Computed values

Q: What does HSE06 hybrid DFT give for a (110) film of ScPt intermetallic (about 14 Å thick, with palladium in place of the outermost platinum)?
A: The work function is 3.65 eV.

Task: estimate the DFT (PBEsol) result for a (10-11) slab of vanadium nickel germanide VNi6Ge6 in P6/mmm (d_slab = 7.5 Å).
Answer: density of states within about 0.2 eV of the Fermi level 0.789 states/eV per atom, spin polarisation near the Fermi level -2.17 % and largest spin moment on one atom 1.372 μB

Q: What does DFT (PBEsol) give for P substituting for S (site 1 of 3) in a sheet of In2Ga2S3Te3 (1 in 6)?
A: The substitution energy is 1.48 eV.

Q: What does DFT (PBEsol) give for a (010) film of Co2Pt2NiAl intermetallic (thickness t ≈ 7 Å (ordered-cell indices), Cu substitution at the outermost Al sites)?
A: The net moment is 0.74 μB per atom.

Q: What does r²SCAN+D3(BJ) give for a sheet of CuRuBr6 in C2/m (1 layer)?
A: The mean distance to the nearest neighbour is 2.416 Å, the height between the outermost atoms is 3.371 Å, the lattice constant a is 7.221 Å and the lattice constant b is 11.07 Å.

Q: What does SOGGA11 give for substitutional Rh on the Cu site in Cu2CdSiS4 in Pmn21 (substitution level 1/8)?
A: The calculated gap between filled and empty levels is 0.262 eV.

Task: estimate the HSE06 hybrid DFT result for MgSc2Pd3 intermetallic in P4/mmm.
Answer: calculated band gap 0.00 eV

Q: What does r2SCAN meta-GGA give for the neutral H interstitial in yttrium thallium gallium iodide YTl2GaI6 in R3 (supercell of 30 atoms)?
A: The largest shift of a host atom is 2.034 Å.

Q: What does SOGGA give for substitutional Zr on the Mo site in molybdenum monophosphide in P3m1 (substitution level 1/18) (remark: doubtful: it includes the strain energy of another functional's geometry)?
A: The substitution energy is -0.65 eV.

Task: estimate the vdW-DF2 result for a neutral Y vacancy in Y2Pt3PdGa4 intermetallic in P-4m2 (supercell of 30 atoms).
Answer: density of states within about 0.4 eV of the Fermi level 0.569 states/eV per atom

Q: What does r2SCAN meta-GGA give for Co26Pb in Fm-3m?
A: The lattice constant a is 10.68 Å.

Task: estimate the mBEEF result for the Pb3Se2Te(110) surface in P2/m (d_slab = 7.6 Å).
Answer: electron affinity 4.21 eV

Q: What does MACE-MPA-0 (machine-learned potential) give for a neutral As vacancy (site 6 of 6) in gallium aluminum arsenide Ga3Al5As8 in Cm (32-atom host supercell, chemical potentials taken from the elemental phases)?
A: The defect formation energy is 3.22 eV.

Q: What does HSE06 hybrid DFT give for A-type yttrium(III) oxide?
A: The lattice constant a is 3.645 Å, the lattice constant c is 5.844 Å, the density is 5.576 g/cm³, the mean distance to the nearest neighbour is 2.264 Å and the shortest distance between two atoms is 2.190 Å.
Measurements on Y2O3 (Ia-3) find a density of 5.01 g/cm³ (theoretical density).

Task: estimate the BEEF-vdW result for the zirconium titanium nickel telluride ZrTiNi4Te6 in Pm.
Answer: volume 24.5 Å³ per atom

Task: estimate the HSE06 hybrid DFT result for the titanium rhodium nitride Ti2RhN in R-3m.
Answer: density of states within about 0.2 eV of the Fermi level 0.602 states/eV per atom and mean Fermi velocity 3.930 10⁵ m/s

Task: estimate the HSE06 hybrid DFT result for a (100) slab of barium iron rhodium arsenide BaFeRhAs2 in I-4m2 (d_slab = 4.0 Å) (remark: doubtful).
Answer: work function 4.28 eV

Q: What does PET-OMAD-S (machine-learned potential) give for Ca2YZn3 in P4/mmm?
A: The energy of formation is -0.29 eV per atom.

Task: estimate the HSE06 hybrid DFT result for substitutional Li on the Ge site in alpha-PbO2-type germanium oxide (substitution level 1/8).
Answer: calculated widest gap near the Fermi level 1.934 eV, calculated gap between filled and empty levels 0.194 eV, net spin moment of the cell 3 μB and largest spin moment on one atom 0.751 μB
Measurements on undoped GeO2 (amorphous) find an optical gap of 5.63 eV.

Q: What does r2SCAN meta-GGA give for the barium zinc antimonide BaZn2Sb2 in P4/nmm?
A: The energy of formation is -0.55 eV per atom.

Task: estimate the DFT-LDA result for a neutral In vacancy (site 1 of 7) in In7GaTe3Se5 in P3m1 (48-atom host supercell, chemical potentials taken from the elemental phases) (remark: doubtful: it includes the strain energy of another functional's geometry).
Answer: defect formation energy 3.00 eV

Q: What does MACE-MPA-0 (machine-learned potential) give for substitutional B on the N site in barium iridium silver nitride Ba2IrAgN in P4/mmm (substitution level 1/6)?
A: The substitution energy is 1.02 eV.

Q: What does DFT (PBEsol) give for Sn substituting for Ge in CdIn2GeAs4 in I-42m (1 in 4) (remark: doubtful: the k-points may have missed a band edge, or a crossing of bands)?
A: The calculated gap between filled and empty levels is 0.017 eV.

Q: What does r2SCAN meta-GGA give for LiTlZnSe2 in C2/m?
A: The energy of formation is -0.88 eV per atom.

Q: What does HSE06 hybrid DFT give for the calcium zinc silicide CaZn2Si2 in I4/mmm?
A: The calculated band gap is 0.00 eV.

Q: What does HSE06 hybrid DFT give for a (10-10) slab of Mn2Fe3Al4 intermetallic in P-3m1 (d_slab = 3.5 Å)?
A: The net moment is 1.84 μB per atom.

Task: estimate the r²SCAN50 result for a neutral Mo-on-Te antisite defect in Mo2S3Te in C2/m (supercell of 24 atoms).
Answer: calculated widest gap near the Fermi level 2.737 eV, calculated gap between filled and empty levels 2.737 eV, net spin moment of the cell 2 μB and largest spin moment on one atom 3.102 μB

Task: estimate the HSE06 hybrid DFT result for a (110) slab of Ti5Pt4Pd intermetallic in P4/mmm (d_slab = 3.9 Å).
Answer: work function 4.07 eV

Task: estimate the r2SCAN meta-GGA result for the zinc cadmium selenide ZnCdSe2 in Pmn21.
Answer: median energy of the optical transitions 5.417 eV and energy of mixing from ZnSe and CdSe in the P42/mnm structure 19.68 meV/atom

Task: estimate the SCAN+rVV10 result for the (110) surface of MoCu in P4/mmm (9.0 Å film).
Answer: density of states within about 0.2 eV of the Fermi level 1.157 states/eV per atom

Task: estimate the DFT (PBEsol) result for substitutional O on the N site (site 2 of 4) in Ta3Nb4C3N4 in P3m1 (x_O = 25%).
Answer: density of states within about 0.4 eV of the Fermi level 0.359 states/eV per atom

Task: estimate the HSE06 hybrid DFT result for the (110) surface of Ti4MnRh3 in P4/mmm (10.5 Å film).
Answer: calculated band gap 0.00 eV